Calculated properties

At the GGA-PBEsol level, trigonal ordered Ga0.5Al0.5N (#156) (ε_biax = +2.4% in the (10-10) plane) shows a cell volume per atom of 11.3 Å³ per atom.

According to mBEEF, BaMg2P2O8 (P-3) has a cell volume per atom of 15.3 Å³ per atom.

At the PET-OMat-S (machine-learned potential) level, orthorhombic Ti5Mo3 (#25) shows a cell volume per atom of 16.5 Å³ per atom.

According to SCAN+rVV10, cubic Al3Ge (#225) has a cell volume per atom of 16.8 Å³ per atom.

At the PET-OMat-S (machine-learned potential) level, rhombohedral Mg2Cu3S4Te (#160) (uniaxial [0001] strain of +1.5%) shows a cell volume per atom of 21.5 Å³ per atom.

According to HSE, orthorhombic TaMo2N (#65) has a cell volume per atom of 13.7 Å³ per atom.

At the r²SCAN level, Ca3AlGa2Si2NbO14 (C2) (+1% uniaxial strain along [100]) shows a cell volume per atom of 12.2 Å³ per atom.

According to MS1, tetragonal SrNiSn2Si (#107) has a cell volume per atom of 21.9 Å³ per atom.